Calculated properties

* americium phosphide (001) (space group Fm-3m, #225), 8.4 Å film: MS-B86bl (remark: doubtful: it includes the strain energy of another functional's geometry) surface energy σ 0.75 J m-2
* Pb2SSe (110) (space group I4_1/amd, #141), 10.6 Å film: DFT (LDA) (remark: doubtful: it includes the strain energy of another functional's geometry) surface energy σ 0.59 J m-2
* PdAl4Si (110) (space group I4_1/amd, #141), 6.3 Å film: DFT-HSE06 (remark: doubtful: it includes the strain energy of another functional's geometry) surface energy σ 1.15 J m-2
* SrNiSi2 (space group R3m), (11-20) surface, 9.7 Å film: HSE03 (remark: doubtful: it includes the strain energy of another functional's geometry) surface energy σ 0.88 J m-2
* Ca2Cu2Ga (010) (space group C2/c, #15), 11.1 Å film: HSE12s (remark: doubtful: it includes the strain energy of another functional's geometry) surface energy σ 0.84 J m-2
* Zr3In2Al (110) (space group P4/mmm, #123), 6.5 Å film: SevenNet-0 (machine-learned potential) surface energy σ 1.43 J m-2
* Ni3Fe (100) (space group P4/nmm, #129), 7.3 Å film: SOGGA (remark: doubtful: it includes the strain energy of another functional's geometry) surface energy σ 2.87 J m-2
* RuCo2Al (110) (space group Fm-3m, #225), 6.1 Å film: DFT-HSE06 (remark: doubtful: it includes the strain energy of another functional's geometry) surface energy σ 2.33 J m-2
* Ca2AsH (100) (space group P4/nmm, #129), 4.4 Å film: DFT (LDA) (remark: doubtful: it includes the strain energy of another functional's geometry) surface energy σ 0.71 J m-2
* Rb2TiCl4Br2 (100) (space group I4/mmm, #139), 14.3 Å film: DFT-r2SCAN surface energy σ 0.11 J m-2
* CaCuIn (10-10) (space group P-62m, #189), 19.1 Å film: r2SCAN+SOC (remark: doubtful: it includes the strain energy of another functional's geometry) surface energy σ 0.95 J m-2
* In5NP3As (010) (space group Cm, #8), 8.1 Å film: PET-OMAD-S+D3(BJ) (machine-learned potential) surface energy σ 0.90 J m-2
* AgCu (110) (space group P4/mmm, #123), 8.2 Å film: r2SCAN+D4 surface energy σ 1.51 J m-2
* CoTi2Ge2 (100) (space group P4/mbm, #127), 6.1 Å film: PET-OMat-S (machine-learned potential) surface energy σ 1.52 J m-2
* CaMg2Cu4 (space group I4/mmm), (100) surface, 9.9 Å film: PET-OMat-S (machine-learned potential) surface energy σ 1.12 J m-2
* KNa2Sb (110) (space group Fm-3m, #225), 13.6 Å film: DFT-r2SCAN surface energy σ 0.42 J m-2
* Y2GaTe (001) (space group Cmcm, #63), 8.2 Å film: DFT-HSE06 (remark: doubtful: it includes the strain energy of another functional's geometry) surface energy σ 1.09 J m-2
* MgLa2Cu2 (101) (space group P4/mbm, #127), 7.0 Å film: vdW-DF-C09 (remark: doubtful: it includes the strain energy of another functional's geometry) surface energy σ 1.40 J m-2
* Cs2MoO2S2 (space group C2/c), (001) surface, 8.7 Å film: DFT-HSE06 surface energy σ 0.10 J m-2
* ScZrRuGa (space group P4mm), (110) surface, 4.6 Å film: PET-OMAD-S (machine-learned potential) surface energy σ 1.56 J m-2
* SrPdAgAs2 (space group P4/nmm), (100) surface, 4.4 Å film: r2SCAN+D3(BJ)-ATM surface energy σ 0.92 J m-2
* Cs2CuAuI6 (100) (space group I4/mmm, #139), 4.0 Å film: DFT-PBEsol surface energy σ 0.14 J m-2
* AuSn (110) (space group P4/mmm, #123), 19.5 Å film: PBEsol+D3(BJ) (remark: doubtful: it includes the strain energy of another functional's geometry) surface energy σ 1.03 J m-2
* Cr3Fe3GeAs2 (10-10) (space group P-62m, #189), 10.2 Å film: DFT-r2SCAN (remark: doubtful) surface energy σ 1.30 J m-2